Simulation summary

Within GW (G₀W₀@r2SCAN), hexagonal In₂CaP₂ in No. 194 (start: r²SCAN) is found to have a computed Eg of 1.26 eV. Within the study of a defect (r2SCAN, against HSE06's band edges), the Ni interstitial (Niᵢ) in triclinic Hf₃Sc₄O₁₂ in No. 2 is found to have a ΔEf of the defect at midgap under optimal growth conditions for its formation of 1.69 eV and a formation energy of the interstitial with the Fermi level at midgap, referenced to the pure element of 1.69 eV.